DFT results

Task: estimate the mBEEF result for a neutral titanium vacancy (VTi) in TiSrF5 (space group C2/c) (28-atom cell).
Answer: net spin magnetic moment per cell 0.003 μB and highest spin magnetic moment among all atomic sites 0.000 μB

Q: What does DFT (LDA) give for S substituting for F (4-fold site) in Tl5F3Br2 (space group C2/m) (1 in 9) (remark: doubtful)?
A: The net spin magnetic moment per cell is 0.479 μB and the highest spin magnetic moment among all atomic sites is 0.173 μB.

Q: What does hybrid DFT (HSE06) give for a neutral gold vacancy (VAu) in AuCo4Zr (space group F-43m) (24-atom cell) (remark: doubtful)?
A: The net spin magnetic moment per cell is 27.62 μB.

Task: estimate the DFT (PBEsol) result for a neutral Br vacancy in NbOBrI2 (space group C2) (30-atom cell).
Answer: net spin magnetic moment per cell 1 μB

Task: estimate the DFT (r2SCAN) result for Zr substituting for Ba (6-fold site) in Ba3V2O8 (space group R-3m) (16.7% Zr).
Answer: net spin magnetic moment per cell 2 μB

Q: What does TM give for V substituting for Mg (4-fold site) in Mg3Nb6O11 (space group P-3m1) (1 in 6) (remark: doubtful: the moment doesn't fit the electron count, so bands are partly filled on this k-mesh)?
A: The net spin magnetic moment per cell is 1.884 μB and the highest spin magnetic moment among all atomic sites is 1.770 μB.

Q: What does DFT (PBEsol) give for Mg substituting for Na (site 1 of 2) in Na2InRhO4 (space group P2/m) (1 in 8)?
A: The net spin magnetic moment per cell is 1 μB and the highest spin magnetic moment among all atomic sites is 0.626 μB.

Q: What does DFT (PBEsol) give for Pb substituting for Bi in KBiO2 (space group C2/c) (1 in 8)?
A: The net spin magnetic moment per cell is 1 μB and the highest spin magnetic moment among all atomic sites is 0.159 μB.

Task: estimate the DFT (PBEsol) result for a neutral Al vacancy (site 2 of 2) in InAl3N4 (space group Amm2) (32-atom cell).
Answer: net spin magnetic moment per cell 3 μB and highest spin magnetic moment among all atomic sites 0.551 μB

Task: estimate the DFT (LDA) result for a phosphorus substitutional on silicon (PSi) in a sheet of SiC (silicon carbide) (6.25% P).
Answer: net spin magnetic moment per cell 1 μB and highest spin magnetic moment among all atomic sites 0.199 μB

Q: What does MGGAC give for neutral antisite indium on the phosphorus sublattice (InP) (site 5 of 5) in Al6In2P5As3 (space group P3m1) (48-atom cell) (remark: doubtful)?
A: The net spin magnetic moment per cell is 2.005 μB.

Q: What does MS2 give for neutral hydrogen at an interstitial site (H_{i}) in BeO (beryllium oxide) (space group P6_3/m) (36-atom cell)?
A: The net spin magnetic moment per cell is 1 μB and the highest spin magnetic moment among all atomic sites is 0.374 μB.

Task: estimate the DFT (LDA) result for a cadmium substitutional on gallium (CdGa) in chalcopyrite silver thiogallate (space group I-42d) (1 in 8) (remark: doubtful).
Answer: net spin magnetic moment per cell 0.000 μB and highest spin magnetic moment among all atomic sites 0.000 μB

Task: estimate the DFT (r2SCAN) result for a lead substitutional on scandium (PbSc) (site 2 of 2) in AlInSc2N4 (space group P4mm) (1 in 8) (remark: doubtful: the moment doesn't fit the electron count, so bands are partly filled on this k-mesh).
Answer: net spin magnetic moment per cell 0.750 μB and highest spin magnetic moment among all atomic sites 0.147 μB

Q: What does DFT (LDA) give for N substituting for S in LaSF (space group P4/nmm) (1 in 8)?
A: The net spin magnetic moment per cell is 1 μB and the highest spin magnetic moment among all atomic sites is 0.947 μB.

Q: What does hybrid DFT (HSE06) give for Cu substituting for Fe in K2FeGeTe4 (space group I-42m) (1 in 4)?
A: The net spin magnetic moment per cell is 13 μB and the highest spin magnetic moment among all atomic sites is 3.865 μB.

Q: What does HSE12 give for a lead substitutional on indium (PbIn) (site 3 of 3) in ordered In0.5Al0.5P (space group Pm) (1 in 6) (remark: doubtful)?
A: The net spin magnetic moment per cell is 0.000 μB and the highest spin magnetic moment among all atomic sites is 0.000 μB.

Q: What does DFT (PBEsol) give for an antimony substitutional on sulfur (SbS) (next to 4 Zn) in Zn4Mg3S2Se5 (space group R3m) (1 in 6)?
A: The net spin magnetic moment per cell is 1 μB and the highest spin magnetic moment among all atomic sites is 0.224 μB.

Task: estimate the SCAN+rVV10 result for a ruthenium substitutional on niobium (RuNb) in monoclinic gadolinium niobate (1 in 4) (remark: doubtful: a missing or small moment may come from starting with too little spin, or none).
Answer: net spin magnetic moment per cell 29 μB

Q: What does DFT (r2SCAN) give for a neutral O vacancy (site 3 of 7) in Gd2CuS2Te2O14 (space group P-1) (42-atom cell)?
A: The net spin magnetic moment per cell is 30 μB and the highest spin magnetic moment among all atomic sites is 6.932 μB.

Q: What does r2SCAN+rVV10 give for an antimony substitutional on sulfur (SbS) (site 2 of 3) in CuY3SiS7 (space group P6_3) (1 in 14)?
A: The net spin magnetic moment per cell is 1 μB and the highest spin magnetic moment among all atomic sites is 0.217 μB.

Q: What does DFT (PBEsol) give for a selenium substitutional on fluorine (SeF) (2-fold site) in CrRb2F5 (space group P4/mmm) (1 in 20) (remark: doubtful)?
A: The net spin magnetic moment per cell is 0.266 μB and the highest spin magnetic moment among all atomic sites is 2.454 μB.

Q: What does PBE0 give for a neutral phosphorus vacancy (VP) (site 1 of 3) in ordered GaP0.75Sb0.25 (space group P3m1) (32-atom cell) (remark: doubtful)?
A: The net spin magnetic moment per cell is 0.500 μB and the highest spin magnetic moment among all atomic sites is 0.131 μB.

Q: What does MS-B86bl give for a sodium substitutional on vanadium (Na_{V}) in zircon-type scandium vanadate (space group I4_1/amd) (1 in 8)?
A: The net spin magnetic moment per cell is 4 μB and the highest spin magnetic moment among all atomic sites is 0.636 μB.

Task: estimate the DFT (PBEsol) result for an antimony substitutional on germanium (SbGe) (site 1 of 2) in CdBeGe2As4 (space group I-4) (1 in 10) (remark: doubtful: the moment doesn't fit the electron count, so bands are partly filled on this k-mesh).
Answer: net spin magnetic moment per cell 0.564 μB and highest spin magnetic moment among all atomic sites 0.039 μB

Q: What does DFT (r2SCAN) give for a tungsten substitutional on tantalum (WTa) in monoclinic lanthanum tantalate (space group P2_1/c) (1 in 4)?
A: The net spin magnetic moment per cell is 1 μB and the highest spin magnetic moment among all atomic sites is 0.675 μB.

Q: What does DFT (PBEsol) give for a germanium substitutional on arsenic (GeAs) (site 2 of 6) in Al2InAs3 (space group P3m1) (1 in 24) (remark: doubtful: the moment doesn't fit the electron count, so bands are partly filled on this k-mesh)?
A: The net spin magnetic moment per cell is 0.519 μB and the highest spin magnetic moment among all atomic sites is 0.040 μB.

Task: estimate the DFT (r2SCAN) result for a silver substitutional on mercury (AgHg) in HgCuF5 (space group C2/m) (1 in 4).
Answer: net spin magnetic moment per cell 1 μB and highest spin magnetic moment among all atomic sites 1.130 μB

Q: What does DFT (r2SCAN) give for neutral antisite tantalum on the aluminum sublattice (TaAl) in TaTiAlO6 (space group P4_2nm) (36-atom cell)?
A: The net spin magnetic moment per cell is 1.999 μB and the highest spin magnetic moment among all atomic sites is 0.669 μB.

Task: estimate the r2SCAN+rVV10 result for a gold substitutional on zinc (AuZn) in ZnCd3S3Te (space group P3m1) (1 in 4) (remark: doubtful: the moment doesn't fit the electron count, so bands are partly filled on this k-mesh).
Answer: net spin magnetic moment per cell 0.555 μB and highest spin magnetic moment among all atomic sites 0.105 μB

Task: estimate the r2SCAN+D4 result for a neutral fluorine vacancy (VF) (site 3 of 3) in AgMg2F5 (space group Cmcm) (48-atom cell).
Answer: net spin magnetic moment per cell 1 μB and highest spin magnetic moment among all atomic sites 0.099 μB

Q: What does DFT (PBEsol) give for a mercury substitutional on lithium (HgLi) in alpha-lithium oxide (1 in 32)?
A: The net spin magnetic moment per cell is 1 μB and the highest spin magnetic moment among all atomic sites is 0.129 μB.